{"compound": "PdCrSnO6", "space_group": "P42nm", "method": "r2SCAN", "bulk modulus [GPa]": 229}
{"compound": "BaV6S8", "space_group": "R-3", "method": "r2SCAN", "states at the Fermi level [per eV per atom]": 0.55}
{"compound": "C₁₂H₁₂O₃SeW", "space_group": "P-1", "method": "r²SCAN+rVV10", "field gradient Vzz (W) [×10²¹ V/m²]": -15.8, "field gradient's asymmetry (W)": 0.72, "field gradient Vzz (Se) [×10²¹ V/m²]": -50.8, "field gradient's asymmetry (Se)": 0.60}
{"compound": "EuHo₂S₄", "space_group": "Pnma", "method": "r2SCAN", "elastic constant (C44) [GPa]": 45.1, "elastic constant (C55) [GPa]": 26.8, "elastic constant (C66) [GPa]": 34.3}
{"compound": "C₂₂H₂₄Cl₄Cu₂N₆S₂", "space_group": "P-1", "method": "r²SCAN+rVV10", "field gradient Vzz (Cu) [×10²¹ V/m²]": -12.2, "field gradient's asymmetry (Cu)": 0.31, "quadrupole coupling size (Cu) [MHz]": 64.7, "highest NQR line (Cu) [MHz]": 32.8, "field gradient Vzz (S) [×10²¹ V/m²]": -24.4, "field gradient's asymmetry (S)": 0.73}
{"compound": "Y₄AgIn₃", "space_group": "P4/mmm", "method": "r2SCAN", "volume [Å³/atom]": 25.9}
{"compound": "Mg₃In₂Sn₂", "space_group": "C2/m", "method": "r2SCAN", "plasma frequency [eV]": 5.00, "rms Fermi velocity [×10⁵ m/s]": 8.90, "resistivity times mean free path [×10⁻¹⁶ Ω m²]": 18.5, "lowest plasma frequency [eV]": 4.17, "highest plasma frequency [eV]": 5.55, "resistivity times mean free path along best axis [×10⁻¹⁶ Ω m²]": 15.7}
{"compound": "Gd₂Zn₁₇", "space_group": "P6₃/mmc", "method": "r2SCAN", "electrons per atom (filled shells, Gd 5d)": 3.2, "band centre from the Fermi level (filled shells, Gd 5d) [eV]": -2.16, "electrons per atom (filled shells, Gd 4f)": 7.0, "band centre from the Fermi level (filled shells, Gd 4f) [eV]": -5.49, "electrons per atom (filled shells, Zn 3d)": 10, "band centre from the Fermi level (filled shells, Zn 3d) [eV]": -7.76}
{"compound": "Sr2NdPaS6", "space_group": "P21/c", "method": "r²SCAN+rVV10", "hole mass (at 4° from the normal to the ab plane) [m_e]": 0.74, "hole mass (at 4° from a) [m_e]": 4.9, "hole mass (along b) [m_e]": 5.0}
{"compound": "Cs3TlPu2Cl9", "space_group": "C2/m", "method": "r²SCAN+rVV10", "site moments (Pu) [μB]": 5.05}
{"compound": "CoMnCrO₄", "space_group": "P4₁22", "method": "r²SCAN+U", "gap slope with pressure [meV/GPa]": -2.4, "computed gap slope with log volume [eV]": 0.43, "computed least direct gap slope with log volume [eV]": 0.44, "log moment slope with log volume": 0.25, "hydrostatic bulk modulus [GPa]": 183}
{"compound": "Ag2Zn9Ga", "space_group": "P4/mmm", "method": "r2SCAN", "formation energy [eV/atom]": 0.03}